With HSE06 on r²SCAN geometries, we obtain for an In atom (neighbours O at 2.15, 2.15, 2.28, 2.28 and 2.43 Å; nearest metal Zn at 2.98 Å; 1.89 Å from the defect) with the most spin in its sphere at an O vacancy (charge +1; the missing O was bonded to 1 In, 1 Ga and 1 Zn; nearest metals In at 1.9 Å, Zn at 2.1 Å, Ga at 2.3 Å, In at 3.0 Å and In at 3.4 Å) in amorphous InGaZnO4 (remark: a learned potential made the glass; it may ionize in a larger cell; this form is never the stable one in HSE06) a net s spin on the atom (in its PAW sphere) of 0.133 electrons, a net p spin on the atom (in its PAW sphere) of 0.045 electrons and a net d spin on the atom (in its PAW sphere) of 0.004 electrons.
With DFT (r2SCAN), we obtain for the Σ37 (610)[001] symmetric tilt grain boundary in bcc Mo (remark: not checked against measurements) a work of separation of 4.99 J/m².
With DFT (r2SCAN), we obtain for the nearest metal to an H on metal at an O vacancy holding two H (charge 0) in amorphous In-Zn oxide (In:Zn = 1:2) (remark: such values missed their lab check; a learned potential made the glass) a size of the quadrupole coupling C_Q of ⁶⁷Zn (mean over 4 sites where that is Zn) of 18.9 MHz, a size of the quadrupole coupling C_Q of ⁶⁷Zn (lowest of 4 sites where that is Zn) of 14.4 MHz, a size of the quadrupole coupling C_Q of ⁶⁷Zn (highest of 4 sites where that is Zn) of 23.2 MHz and a scatter (1σ) of the size of the quadrupole coupling C_Q of ⁶⁷Zn (over 4 sites where that is Zn) of 4.6 MHz.
Calculations on the reaction BuSH → SBu* + H* (by S-H scission, opening one of the surface's Si-O bonds; BuSH = butanethiol) on α-cristobalite SiO2(101) surface with a single-silanol density of 4.9 nm⁻² (1.63 nm² supercell, gas pressure 10 Pa) with transition-state theory on rev-vdW-DF2//r²SCAN+rVV10 (remark: this method missed its lab check on sticking probabilities; with estimated vibrations) yield a log10 of the rate constant of the reaction from the adsorbed state in s⁻¹ (250 °C) of -4.6.
Calculations on the reaction AlCl3 → AlCl2* + Cl* (dissociative adsorption) on pristine Ir(111) surface (1.02 nm² slab cell) with rev-vdW-DF2//r²SCAN+rVV10 (remark: not checked against measurements) yield an adsorption energy before reaction (negative if bound) of -1.88 eV, a reaction energy (from the separated reactants to the product) of -1.63 eV and a reaction energy (from the separated reactants to the product, at the best site found) of -1.84 eV.
With r²SCAN on r²SCAN+rVV10 geometries, we obtain for a surface Al atom (bonded to 6 Al, and to Cl of the adsorbate; 0.3 Å above the adsorbate-free surface's top heavy atom) beside the adsorbed product of the step MoOCl4 → MoOCl3* + Cl* on bare Al(111) (coverage 0.91 per nm²) (remark: the product may have lower forms) a Bader charge of Al (ground state) of 0.81 e and a Bader charge of Al (with the core hole, counting its charge) of -0.45 e.
With r²SCAN + spin-orbit coupling, we obtain for La2PI2 (P-3m1) (r2SCAN structure) (remark: without dispersion, so weakly bound layers or chains may lie too far apart) a product ρλ of resistivity and mean free path (constant mean free path, along a) of 25.6 ×10⁻¹⁶ Ω m², a product ρλ of resistivity and mean free path (constant mean free path, along c) of 2010 ×10⁻¹⁶ Ω m² and a product ρλ of resistivity and mean free path (constant mean free path, from the conductivity's mean over directions) of 38.1 ×10⁻¹⁶ Ω m².
Calculations on the aqueous cleavage of the In-N bond of InCl2(H2O)-NH2 (a cluster model of InN) by OH⁻ (3 further explicit waters, etchant at 1 mol/L, hydrolysis) with ωB97M-V/C-PCM//B3LYP-D4 (remark: this method missed its lab check; includes the metal's uptake of water; the metal may hold too few waters) yield a Gibbs energy of the reactant complex relative to the separated reactants (25 °C) of -61.2 kJ/mol, a Gibbs energy of the transition state relative to the separated reactants (In-N breaks, 25 °C) of -17.4 kJ/mol and a Gibbs energy of the product complex relative to the separated reactants (25 °C) of -22.7 kJ/mol.
Calculations on a self-supporting film (orientation (10-10), thickness 1.9 nm) of Os (P6_3/mmc) (16 atomic layers, both surfaces Os-terminated and cleaved 0.79 Å above the next layer, T = 300 K, transport along [1-210]) with RPBE on rescaled r²SCAN geometries (remark: not checked against measurements; functionals differ widely on its moments) yield a ballistic conductance per width of 27.9 G₀/nm, a ballistic conductance per cross-sectional area of 1.13 ×10¹⁵ S/m², a ratio to the bulk's ballistic conductance per area of 0.966, a ratio to the bulk's conductivity (at the same constant relaxation time) of 0.780 and a share of the ballistic conductance in the majority spin channel of 51 %.
Calculations on the elementary step CH3N(CH3)CH2CHN(CH3)CH3* + * → CH3N(CH3)CH2CH* + N(CH3)2* on Si-terminated CoSi2(111) with RPBE//rev-vdW-DF2 (remark: not checked against measurements) yield a reaction energy (each species adsorbed separately) of -1.07 eV.
With RPBE//rev-vdW-DF2, we obtain for COH adsorbed on O-precovered Rh(111) with 6.0 O atoms per nm² (simulation cell of 1.01 nm² in the surface plane) (remark: the same calculation in rev-vdW-DF2 missed its lab check on clean surfaces) a formation energy (against CH4(g), H2O(g) and H2(g)) of 1.70 eV and a change in adsorption energy from the clean surface (positive if weaker) of 0.21 eV.
Calculations on a Ru atom (bonded to 10 C, and to Al of the surface) of intact adsorbed RuCp2 on bare α-Al2O3(0001) (coverage 0.73 per nm²) with r²SCAN ΔSCF on r²SCAN+rVV10 geometries (remark: not checked against measurements; less sure for a transition metal in a compound) yield a core-level Ru 3d5/2 binding-energy shift (relative to Ru bonded to 10 C in gaseous RuCp2) of 0.54 eV, an initial-state part of the Ru 3d5/2 shift (relative to Ru bonded to 10 C in gaseous RuCp2) of 1.48 eV and a final-state (screening) part of the Ru 3d5/2 shift (relative to Ru bonded to 10 C in gaseous RuCp2) of -0.94 eV.
Calculations on intergranular diffusion of Pt along the Σ9 (221)[1-10] symmetric tilt boundary in fcc Cu with DFT (r2SCAN) (remark: this method missed its lab check; may depend on the cell's width) yield an activation energy in the easiest direction minus the bulk's of -1.19 eV and an activation energy in the easiest direction minus the bulk's, plus the segregation energy of -1.31 eV.
Calculations on surface decomposition of SiHN(CH3)2* to SiN(CH3)2* + H* on the Si termination of tetragonal-phase WSi2(112) with rev-vdW-DF2 (remark: not checked against measurements; the surface itself rearranges) yield a reaction energy (each species adsorbed separately) of -0.02 eV.
With harmonic transition-state theory on RPBE//rev-vdW-DF2, we obtain for the *Si(CH3)2(OC(CH3)(CHC(CH3)(O))) → *acac + *Si(CH3)2 step on nickel (111) (acac: acetylacetonate) a log10 of the forward rate constant in s⁻¹ (200 °C) of 6.8, a log10 of the forward rate constant in s⁻¹ (300 °C) of 7.9, a log10 of the forward rate constant in s⁻¹ (400 °C) of 8.7 and a log10 of the backward rate constant in s⁻¹ (300 °C, per site at unit coverages) of 8.4.
Calculations on the gas-phase dissociative electron attachment e⁻ + TaO2(OH) → TaO(OH) + O⁻ with CCSD(T)//ωB97X-D3(BJ) (remark: not checked against measurements) yield a thermochemical threshold energy at 0 K of 5.20 eV.
With hybrid DFT (HSE06), we obtain for Na diffusing interstitially in monoclinic HfO2 (path: the lowest for long-range travel within one plane, charge +1) (remark: a rival form or path lies close; not checked against measurements) a migration volume (positive if pressure raises the barrier) of 1.8 Å³, a slope of the migration barrier with tensile biaxial strain in the (001) plane of -174 meV/% and a slope of the migration barrier with tensile strain under uniaxial stress along [100] of 8 meV/%.
Calculations on the etch step (*N)2(*NH)SiH + HF(g) → (*N)2SiHF···*NH2 (HF adding across the Si-N back bond (to *NH)) on β-Si3N4(0001) (NH2: 6.0 nm⁻², NH: 6.0 nm⁻²) (periodic slab with a lateral area of 1.50 nm²) with r²SCAN+rVV10 (remark: charges from the smooth valence density) yield a total Bader charge of the atoms that came from the gas (at the transition state) of -0.29 e and a total Bader charge of the atoms that came from the gas (with the products adsorbed) of -0.37 e.
Calculations on the reaction Br* + H* → HBr (ligand's removal by adsorbed hydrogen; following HBr → Br* + H*) on pristine Ru(0001) surface (1.01 nm² slab cell) with rev-vdW-DF2//r²SCAN+rVV10 (remark: not checked against measurements) yield an activation barrier of 2.23 eV, a reverse barrier (from an intermediate) of 0.17 eV and an overall barrier (largest rise from any state to a later one, desorption included) of 2.69 eV.
Calculations on the reaction Al-O + H2O → Al-OH + H-O of one molecule with one Al-O bond in a-Zr2Al2O7 (for cleavage of one 1.79 Å bond chosen for its low final-state energy, with attack on Al bound to 4 O and the leaving O bridging 2 Al and 1 Zr at 112° and 135° to the cleaved bond) with PBE0-D3(BJ) on r²SCAN+rVV10 geometries (remark: the same calculation in r2SCAN+rVV10 missed its lab check on reaction energies; a learned potential made the glass; other bonds change too; the search is unsure in glasses with a metal; the molecule falls apart with no barrier; the attacked bond doesn't fully break) yield a reaction energy (from the free gas and the empty glass, negative if favourable) of -0.94 eV.
Calculations on In (single atom) / free-standing pristine hexagonal SiO2 bilayer (transition state for permeation through the layer) with r²SCAN+rVV10 yield a deformation energy of the sheet of 0.23 eV.
With r²SCAN with semicore states, we obtain for an O atom (bonded to 3 In at 2.00 to 2.11 Å) in a-In–Ga–Zn–O with cation ratio In:Ga:Zn = 2:1:1 (pristine structure from quench run 5) (remark: such values missed their lab check; a learned potential made the glass) a quadrupole coupling C_Q of ¹⁷O of 4.74 MHz.
With ωB97M(2) with measured sublimation enthalpies and rev-vdW-DF2's formation energy of the solid, we obtain for the reaction Ru(acac)3(g) + SiH4(g) → RuSi(s) + 3 CH3CHO(g) + 3 C2H4(g) + 3 CO(g) + 1/2 H2(g) (acac: acetylacetonate) (remark: the same calculation in ωB97M-V missed its lab check) a reaction enthalpy at 298 K of 2.86 eV.
Calculations on a Ga atom (with a share of the trapped electrons; neighbours O at 1.80, 1.88 and 1.91 Å; nearest metal In at 2.87 Å; 1.67 Å from the defect) at an O vacancy (charge 0; the missing O was bonded to 2 In, 1 Ga and 1 Zn; nearest metals Ga at 1.7 Å, In at 2.1 Å, In at 2.4 Å, Zn at 2.7 Å and Zn at 2.9 Å) in a-In–Ga–Zn–O with cation ratio In:Ga:Zn = 2:1:3 with DFT (r2SCAN) (remark: not checked against measurements; a learned potential made the glass; it may ionize in a larger cell; with the core hole its sign may differ) yield an initial-state Ga 1s binding-energy shift (relative to its element's mean in the defect-free film) of -0.51 eV and an initial-state Ga 1s binding-energy shift (relative to the same atom without the defect) of 0.24 eV.